GaNbO4 (space group F-43m), on the lattice of AlNbO4 / Hartree-Fock / calculated lowest direct bandgap: 13.74 eV
LiAlTe2 (space group P-3m1) / TASK / harmonic mean of the directional hole effective masses: 0.375 m_0
ordered ZrS$_{1.5}$Te$_{0.5}$ (space group P3m1, No. 156), -1% (0001) biaxial strain / r²SCAN+rVV10 (remark: without LO-TO splitting) / highest Γ-point phonon frequency: 339 cm-1
FeGa (space group Pm-3m, No. 221) / LDA / DOS near E$_F$ (about ±0.2 eV): 1.147 states/eV per atom / mean carrier speed at the Fermi energy: 2.919 10⁵ m/s / spin polarization P close to the Fermi level: -66.88 % / modulus of rigidity (Hill average): 100.3 GPa / Hill Young's modulus E$_H$: 261.1 GPa / elastic modulus C$_{11}$: 295.5 GPa
ordered Sn$_{0.6}$Ge$_{0.4}$ (space group Imm2, No. 44), at 0.5 gigapascals / AM05 / DOS near E$_F$ (about ±0.2 eV): 0.095 states/eV per atom
L21 GdPd$_2$In, -1% (001) biaxial strain / HSE / calculated band gap E$_g$: 0.00 eV
Sr$_3$VPO$_8$ (space group R3m, No. 160) / HSE / ΔH$_f$: -2.98 eV per atom
W2V3C5 (space group P-6m2) / r²SCAN+rVV10 / volume: 9.7 Å^3/atom